compound  space group  system  theory  remark  work function [eV]
W5As4  I4/m  (110) surface, 13.6 Å film  r2SCAN  -  4.14
ordered Hf0.5Ti0.5N (100) surface  C2/m, No. 12  13.9 Å film  r2SCAN  -  3.50
HfTiTaPd (110) surface  P4mm, No. 99  4.6 Å film  HSE06  -  3.92
Pd3Au4 (010) surface  Immm, No. 71  5.9 Å film  MS0  -  5.16
Ga2Sn2Bi (101) surface  I4/mmm, No. 139  11.2 Å film  r2SCAN  -  4.30
TaRu2Fe (110) surface  Fm-3m, No. 225  8.6 Å film  LDA  -  4.78
MgIrO4 (001) surface  P2_1/c, No. 14  7.5 Å film  r2SCAN  -  5.91
Fe5Co6Al  -  (001) film, about 12 Å thick ({110} on the underlying cubic axes), with Ni for the outermost Co  PBEsol  -  4.85
ScIrAl2 (001) surface  Cmcm, No. 63  3.5 Å film  HSE06  -  3.46
TiV5  -  (110) surface slab, about 14 Å thick ({211} on the underlying cubic axes)  LDA  -  3.56
Cu7In6 (10-11) surface  R-3m, No. 166  8.9 Å film  r²SCAN+D3(BJ)-ATM  -  4.26
Ti4Mo3 (10-11) surface  R-3m, No. 166  11.3 Å film  r2SCAN  -  3.20
FeIr2Pt  -  (100) surface slab, about 8 Å thick, with Co for the outermost Fe  LDA  -  5.49
Sc4CN (010) surface  C2/m, No. 12  9.7 Å film  r2SCAN  -  3.12
ordered W0.5Mo0.5Ge2 (010) surface  Cmmm, No. 65  4.1 Å film  HSE06  doubtful  4.54
NbAu4  I4/m  (100) surface, 9.6 Å film  WC  -  5.05